* midway position of the rigid shift by 1/6[11-2] across (111) in a random face-centred cubic Cu₀.₇₅Pd₀.₂₅ alloy, without solute segregation: PBEsol on r²SCAN geometries (remark: not checked against measurements) generalized stacking fault energy 180 mJ/m²
* OH-terminated amorphous SiO₂ (4.1 OH nm⁻²), reaction O-H* + Mo(MeCp)(CO)2(NO) → O-Mo(CO)2(NO)* + MeCpH (Mo(MeCp)(CO)2(NO) = dicarbonyl(methylcyclopentadienyl)(nitrosyl)molybdenum), 1.45 nm² supercell, gas pressure 10 Pa: transition-state theory on r²SCAN+rVV10 (remark: not checked against measurements; one patch of a glass that a learned potential made; the slab has a lower form) Arrhenius activation energy of desorption of the gaseous product (250 °C) 0.88 eV, log10 of the prefactor of desorption of the gaseous product in s⁻¹ (250 °C) 17.6, log10 of the rate constant of desorption of the gaseous product in s⁻¹ (250 °C) 9.1
* clean Ru(0001) surface, tetrakis(ethylmethylamido)hafnium adsorbed on a full inhibitor layer of trimethoxy(propyl)silane (bound by Si(nPr)(OMe)3 → SiC6H15O3* + ½ H2; 1.9 per nm²), less one molecule per cell,, surface cell area 1.57 nm²: r²SCAN+rVV10 (remark: the inhibitors move aside, over an unknown barrier) shortest distance from the molecule's Hf to the surface's Ru 2.83 Å, height of the precursor's Hf above the undisturbed layer's top heavy atom -2.8 Å, net Bader charge of the adsorbed molecule 0.00 e
* amorphous In-Zn oxide (In:Zn = 1:1), Zn atom (bonded to 4 O; 3.44 Å from the defect) at an O vacancy (charge 0; the missing O was bonded to 2 In and 1 Zn; nearest metals In at 1.7 Å, Zn at 1.7 Å, In at 1.8 Å, Zn at 3.4 Å and Zn at 3.5 Å): HSE06 on r²SCAN geometries (remark: such values missed their lab check; a learned potential made the glass) quadrupole coupling C_Q of ⁶⁷Zn 21.2 MHz
* AlAg₂Li (space group No. 225): RPBE + Boltzmann transport with electron-phonon scattering (remark: the same calculation in r2SCAN missed its lab check) phonon-limited resistivity at 295 K 5.33 μΩ cm, electron mean free path at 295 K, as ρλ over the phonon-limited resistivity 17.1 nm
* amorphous InGaZnO₄ with a low mass density of 5.24 g cm⁻³, O atom (bonded to 1 In and 2 Zn; to 2 In and 2 Zn without the defect; 3.13 Å from the defect) at an O vacancy holding two H (charge 0; as two H on metals; the missing O was bonded to 1 In, 1 Ga and 1 Zn; nearest metals Ga at 1.7 Å, Zn at 1.8 Å, In at 2.7 Å, Zn at 2.8 Å and In at 3.5 Å): LAK on r²SCAN geometries (remark: such values missed their lab check; a learned potential made the glass) quadrupole coupling C_Q of ¹⁷O 3.68 MHz
* HfO₂ (polar orthorhombic, No. 29) doped with Y and Nb on 3.12% and 3.12% of the cation sites respectively, 0 GPa, Hf₃₀YNbO₆₄ quasirandom supercell, single configuration: r²SCAN+rVV10 (remark: not checked against measurements) lattice constant a 5.237 Å, lattice constant b 5.025 Å, lattice constant c 5.050 Å
* wurtzite CoO(0001) with 5.7 bridging OH per nm² (a model of cobalt's native oxide), butanethiol adsorbed, 1.40 nm² cell: r²SCAN+rVV10 (remark: not checked against measurements; includes a rearrangement of the surface) molecular adsorption energy (negative if bound) -1.12 eV
* SH on Te's site in free-standing monolayer 2H-MoTe2: rev-vdW-DF2 most stable charge with Fermi level in mid gap 1 e
* clean Cu(110) surface, recoil ejection of Cu from the surface, kick along the outward normal to the Cu atom, which has 7 Cu-Cu bonds to the surface and is outermost, 0.72 nm² cell at 0 K: r²SCAN+rVV10 on r²SCAN geometries (remark: the same calculation in r2SCAN missed its lab check on differences between elements' cohesive energies) frozen-atom removal energy (to take neutral Cu far away with every atom frozen) 4.48 eV
* Si-O hydrolysis step in acidic wet etching of SiO₂ (modeled by the SiF₃-OSi(OH)₂F cluster) with aqueous H₃O⁺, extra explicit waters: 3, etchant: 1 M, mechanism: associative: ωB97M-V/SMD//B3LYP-D4 (remark: this method missed its lab check; probably too high, as the hydronium must stay beside the bond) Gibbs energy of the fourth transition state relative to the separated reactants (Si-O breaks, 25 °C) 67.1 kJ/mol, Gibbs energy of the product complex relative to the separated reactants (25 °C) 52.3 kJ/mol
* amorphous indium gallium oxide with an atomic In:Ga ratio of 3:1, O atom (bonded to 2 In and 1 Ga; 1.97 Å from the defect) at an O vacancy holding one H (charge -1; as H on metal; the missing O was bonded to 1 In and 2 Ga; nearest metals Ga at 1.8 Å, In at 2.0 Å, Ga at 2.7 Å, Ga at 3.0 Å and Ga at 3.5 Å): r2SCAN meta-GGA (remark: not checked against measurements; a learned potential made the glass; it may ionize in a larger cell; metals trap two of the electrons, and in HSE06 such forms are almost never as stable as charge +1; without the cell's charged background, about 0.2 eV higher per unit of positive charge; with the core hole its sign may differ) initial-state O 1s binding-energy shift (relative to its element's mean in the defect-free film) -0.79 eV, initial-state O 1s binding-energy shift (relative to the same atom without the defect) 0.20 eV
* monoclinic hafnium oxide, C at an interstitial site, ground-state configuration in each charge state: HSE06 hybrid DFT (remark: not checked against measurements) relaxation volume (charge +2, Fermi level at the valence band top) 5.6 Å³, relaxation volume (charge +2, Fermi level at the conduction band bottom) 5.8 Å³, slope of the formation energy with tensile biaxial strain in the (001) plane (charge +2, Fermi level at the valence band top) -121 meV/%, slope of the formation energy with tensile strain under uniaxial stress along [100] (charge +2, Fermi level at the valence band top) 3 meV/%
* amorphous gallium zinc oxide with an atomic Ga:Zn ratio of 2:1, Ga atom (bonded to 4 O; 3.74 Å from the defect) at an O vacancy holding one H (charge -1; as H on metal; the missing O was bonded to 2 Ga and 2 Zn; nearest metals Ga at 1.1 Å, Ga at 1.7 Å, Zn at 2.5 Å, Ga at 3.2 Å and Zn at 3.4 Å): LAK on r²SCAN geometries (remark: such values missed their lab check; a learned potential made the glass; metals trap two of the electrons, and in HSE06 such forms are almost never as stable as charge +1; includes a lasting rearrangement of the glass) quadrupole coupling C_Q of ⁷¹Ga -18.7 MHz
* gaseous InMe3(NH3), name: amminetrimethylindium: ωB97M-V//ωB97X-D3(BJ) (remark: the ion is at best metastable) In 5p share of the extra electron's orbital in the fragmented anion 51 %, In 5s share of the extra electron's orbital in the fragmented anion 19 %, C 2p share of the extra electron's orbital in the fragmented anion 9 %, H 1s share of the extra electron's orbital in the fragmented anion 6 %, share of the extra electron's orbital in the fragmented anion that lies outside the free atoms' occupied shells 10 %, root-mean-square radius of the extra electron's orbital in the fragmented anion 2.3 Å
* gas-phase reaction SiCl(CH3)3 + Si(NH2)(OSiH3)3 → Si(CH3)3(NHSi(OSiH3)3) + HCl, second reactant: a molecular model of an amino group on oxide; surface modeled: silicon oxynitride: PBE0-D3(BJ)//ωB97X-D3(BJ) (remark: not checked against measurements) transition-state enthalpy at 298 K (relative to the separated reactants, singlet path, step 2 of 2) -0.8 kJ/mol
* Al,Si-codoped m-ZrO₂ (P21/c), 6.25% Al and 3.12% Si per cation site, compensating V_O on 1.56% of O sites, 0 GPa, Zr₂₉Al₂SiO₆₃ quasirandom supercell, single configuration: DFT (PBEsol) (remark: not checked against measurements) mean optical permittivity 5.09
* In segregant at the Al-terminated Mo(110)/α-Al₂O₃(0001) coincidence interface, interfacial solute density of one atom per 0.77 nm², 11:4 surface cells in coincidence at 7.1°, Al₂O₃ side strained by 2.4% and -3.9%: RPBE (remark: not checked against measurements; an idealized interface, with no sites tried inside the Al2O3; the cell's two interfaces act on each other across the thin layer) segregation energy from a substitutional site in bulk Mo (negative if bound) (most stable site) -1.10 eV
* the gas-phase dissociative ionization e⁻ + Ni(CO)3(NH3) → Ni(CO)2(NH3)⁺ + CO + 2 e⁻: r²SCAN-D4//ωB97X-D3(BJ) (remark: not checked against measurements; the double hybrid and the other functionals disagree) thermochemical threshold energy at 0 K 8.65 eV
* gaseous GeCl(OEt), name: chloro(ethoxo)germanium: ωB97X-D3(BJ) Hirshfeld charge on the Ge atom 0.39 e, Hirshfeld charge on the Cl atom -0.21 e, Hirshfeld charge on the ethoxo ligand -0.18 e
* gallium arsenide, N substitutional on As neighboring the Ga vacancy, charge -1, spin 1, about Cs symmetry, nucleus: As with 4 Ga at 2.45 to 2.49 Å, 4.09 Å from the atom with the most spin, mean of 2 alike: r²SCAN on HSE06 geometries quadrupole coupling eQVzz/h of ⁷⁵As 12.8 MHz, net spin on the atom (in its Voronoi cell) 0.043 electrons
* monoclinic ZrO2 (space group P21/c), Ti on Zr's site, in its lowest form at each charge: r2SCAN meta-GGA (remark: not checked against measurements) relaxation volume (charge -2, Fermi level at the valence band top) 3.0 Å³, relaxation volume (charge -2, Fermi level at the conduction band bottom) 2.7 Å³
* amorphous Al₂O₃ with an orthorhombic Hf₀.₅Zr₀.₅O₂(100) overlayer, O atom (bonded to 2 Hf at 2.03 to 2.17 Å and 1 Zr at 2.12 Å; 5.8 Å into the orthorhombic Hf0.5Zr0.5O2 from the interface) in a stack: r²SCAN ΔSCF on HSE06 geometries (remark: atoms' shifts narrowly missed their lab check; one small model of the interface; the alloy is an ordered stand-in) core-level O 1s binding-energy shift (relative to the mean line inside the orthorhombic Hf0.5Zr0.5O2) -0.17 eV
* the aqueous cleavage of the Si-N bond of Si(OH)3-NHSiH3 (a cluster model of silicon nitride) by F⁻, no further explicit waters, etchant at 1 mol/L, associative path: DLPNO-CCSD(T)/CBS//B3LYP-D4 plus ωB97M-V/SMD solvation (remark: this method missed its lab check; the change with temperature is unreliable; with so few waters the separated reactants lie too high, so the etchant seems too reactive; ωB97M-V's Si-N barriers are far below those from measured etch rates) log10 of the Eyring rate per bond in s⁻¹ (80 °C, 1 mol/L of etchant) 1.6